Calculated properties

We ran MACE-MPA-0 (machine-learned potential) on Pb7S2Se5 (R-3m, No. 166) and found that its mean atomic volume is 29.4 Å³ per atom.

When Ge2Si (Pm, No. 6) is calculated with rSCAN, the calculated smallest direct gap is 0.838 eV.

We ran PBE on Mg5Se2Te3 (R3m, No. 160) and found that its conduction-band effective mass is 0.19 mₑ.

We ran PET-OMat-S (machine-learned potential) on Pt2GeSi (P4/mmm) (at 8 GPa) and found that its mean atomic volume is 14.9 Å³ per atom.

When B6Sb (R-3m, No. 166) is calculated with PBE, the bulk modulus is 160 GPa.

When Nb2WMoS8 (P3m1, No. 156) is calculated with PBE+D3(BJ), the E_form is -1.07 eV per atom.

When Sr3AlAs3 (Cmce) (-1.5% uniaxial strain along [100]) is calculated with HSE06@PBE, the calculated band gap is 1.65 eV.

When PtPdGeSi (P2_1/m, No. 11) (-0.5% (100) biaxial strain) is calculated with TPSS, the mean atomic volume is 15.6 Å³ per atom.

When A15 Ta3Ge is calculated with PBEsol, the mean density of states in a window of roughly ±0.2 eV centred on E_F is 1.083 states/eV per atom.

When SnSi5Ge6 (P3m1, No. 156) is calculated with PBEsol (remark: doubtful: it includes the strain energy of another functional's geometry), the E_form is 0.06 eV per atom.

When ScBiFe2O6 (R3) is calculated with PBEsol, the mean atomic volume is 11.4 Å³ per atom.

When PbSnAs2 (R3m, No. 160) (+1.6% equibiaxial strain in (0001), other strain components zero) is calculated with PBE+D3(BJ), the total energy per atom referenced to zero strain is 3.902 meV/atom and the average in-plane stress (σ_xx + σ_yy)/2 (tensile > 0) is 1.249 GPa.

When a nanosheet of cadmium(II) bromide is calculated with PBEsol, the EA is 3.89 eV.

We ran PBE on aluminium tantalate (Cmmm, No. 65) (remark: doubtful: it includes the strain energy of another functional's geometry) and found that its energy relative to the C2/m phase is 61.58 meV/atom.

When Ba2TiRuO6 (P4/mmm) (+1% biaxial strain in the (100) plane) is calculated with HSE06, the calculated band gap is 0.00 eV.

We ran LDA on HfZr3S8 (C2/m) and found that its mean density of states in a window of roughly ±0.4 eV centred on E_F is 0.271 states/eV per atom.

We ran HSE03 on ScAlN2 (P3m1, No. 156) (P = 4 GPa) and found that its calculated band gap is 4.26 eV.

We ran RPBE on Al3V2As3 (R32) (spins ferromagnetic) and found that its net magnetic moment μ is 0.34 μB/atom.

When Hg4ZnTe5 (I-4m2) (+1.5% biaxial strain in the (110) plane) is calculated with PET-OMAD-S (machine-learned potential), the total energy per atom referenced to zero strain is 1.802 meV/atom and the average in-plane stress (σ_xx + σ_yy)/2 (tensile > 0) is 0.558 GPa.

When TiN (P63/mmc) is calculated with BLYP, the mean density of states in a window of roughly ±0.2 eV centred on E_F is 0.491 states/eV per atom and the average band velocity magnitude at E_F is 4.807 10⁵ m/s.

We ran r2SCAN on PtPdSi2 (Pmn2_1, No. 31) (uniaxially strained by -4.5% along [100], zero transverse strain) and found that its calculated band gap is 0.00 eV.

When TiSnO (P3m1) is calculated with MACE-MPA-0 (machine-learned potential) (remark: doubtful: it relaxed to a cell whose proportions differ from the given one's by over 8%), the E_form is -1.60 eV per atom.

We ran r2SCAN on WMoIrPt (Pmm2, No. 25) (uniaxial strain ε = +1% along [001]) and found that its first-shell Mo bond distance (max.) is 2.826 Å and its strain averaged over the two transverse directions is -0.231 %.

We ran LDA on Na4AsI (I4/mmm, No. 139) and found that its E_form is -0.59 eV per atom.